Computed values

Calculations on a two-dimensional (2D) nanosheet of Sr$_2$ZnO$_2$I$_2$ (I4/mmm) (2-layer) with EV93 yield an ionization energy of 4.7 eV.
Calculations on the (001) surface of TeSe (P212121) (11.2 Å film) with AM05 yield a CBM depth below vacuum of 4.0 eV.
With PBEsol, we obtain for the (010) surface of Sr$_2$Ga$_2$Ge (C2/m) (4.2 Å thick) a workfunction of 2.9 eV.
With HISS, we obtain for the Zn$_\text{Mg}$[0] defect (site 2 of 2) in Mg$_6$ZnAl (P3m1) (72-atom simulation cell) a density of states within about 0.4 eV of the Fermi energy of 0.327 states/eV per atom.